tetragonal AgAu4Mn (P4/mmm), (101) surface plane, 9.4 Å film; BEEF-vdW (remark: not the ground state); work function: 4.9 eV
trigonal Ba6As4BiSb (P31m); DFT (r2SCAN); heat of formation: -1.2 eV/atom
Ni3Sn2Sb (Cmcm); HISS; DOS near EF (about ±0.4 eV): 0.331 states/eV per atom
Ca6Sn2O (P-3m1), (10-10) surface, 11.9 Å film; hybrid DFT (HSE06); calculated minimum direct band gap: 0.607 eV
CaSb2F12, isolated sheet; DFT (r2SCAN); IP: 11.3 eV
ZrTi3Te8 (R-3m); rVV10; DOS near EF (about ±0.4 eV): 0.540 states/eV per atom; G_VRH: 11.68 GPa; Young's modulus (Voigt–Reuss–Hill average): 30.90 GPa; stiffness matrix element C11: 65.98 GPa; stiffness matrix element C12: 18.15 GPa; stiffness matrix element C13: 16.13 GPa
tetragonal Rh8V (I4/mmm), (110) surface plane, 11.3 Å film; DFT (r2SCAN); DOS near EF (about ±0.2 eV): 1.255 states/eV per atom
rhombohedral Au3Sr (R-3m), (11-20) surface plane, 9.3 Å film; DFT-LDA; work function: 4.6 eV
orthorhombic SnIr4Sr2Sb3 (C222), substitutional P impurity at the Sb site (5-fold site), 1 in 9; r2SCAN+D3(BJ); DOS near EF (about ±0.4 eV): 0.535 states/eV per atom
tetragonal Ga2CuSc2 (P4/mbm), neutral Sc-on-Ga antisite defect, 30-atom cell; r2SCAN+SOC; DOS near EF (about ±0.4 eV): 0.574 states/eV per atom
Zr3NiAuCuAl3 (P3), neutral Al vacancy, 27-atom cell; DFT (PBEsol); DOS near EF (about ±0.4 eV): 0.653 states/eV per atom
Sr2NiGe2 (C2/m), neutral Ni vacancy, 30-atom cell; DFT (PBEsol); DOS near EF (about ±0.4 eV): 0.606 states/eV per atom